First-principles data

Crystal; Case; Functional; Remark; Result
δ-Ni2Si(100) slab in which one Si atom 0.6 Å below the Ni-terminated surface is replaced by Sn; axes b < a < c, Sn relaxes off the site; rev-vdW-DF2; -; "z(Sn) − z(top atoms of clean surface) 0.28 Å; off-site displacement of Sn 0.90 Å; shortest Sn–Ni distance 2.48 Å; q_Bader(Sn) 0.35 e; maximum relaxation distance of any host atom 0.20 Å"
Sn_Ir defect 0.6 Å beneath the Si-terminated (011) surface of IrSi; axes b < a < c, Sn relaxes off the site; rev-vdW-DF2; metastable, as the impurity lies lower away from the site; "z(Sn) − z(top atoms of clean surface) 0.91 Å; off-site displacement of Sn 1.60 Å; shortest Sn–Ir distance 2.68 Å; shortest Sn–Si distance 2.84 Å; q_Bader(Sn) 0.56 e; maximum relaxation distance of any host atom 0.34 Å"